Simulation summary

gas-phase dissociative electron attachment e⁻ + WCl5(NHtBu) → WCl5 + NHtBu⁻ by r²SCAN-D4//ωB97X-D3(BJ) (remark: not checked against measurements) -> thermochemical threshold energy at 0 K 1.61 eV
the gas-phase dissociative ionization e⁻ + NbCl5(NHMe2) → NbCl4(NHMe2)⁺ + Cl + 2 e⁻ by r²SCAN-D4//ωB97X-D3(BJ) (remark: not checked against measurements) -> thermochemical threshold energy at 0 K 10.14 eV
gas-phase dissociative ionization e⁻ + Hdmae → NMe2⁺ (rearranged) + CH2CH2OH + 2 e⁻, parent molecule: 2-dimethylaminoethanol by PBE0-D3(BJ)//ωB97X-D3(BJ) -> thermochemical threshold energy at 0 K 9.13 eV
gas-phase dissociative electron attachment e⁻ + Co(iPr-amd)2 → Co(iPr-amd) + iPr-amd⁻, iPr-amd: N,N'-diisopropylacetamidinato by B2GP-PLYP-D3(BJ)//ωB97X-D3(BJ) (remark: not checked against measurements; spin-contaminated; an electronic state is unsure) -> thermochemical threshold energy at 0 K 2.81 eV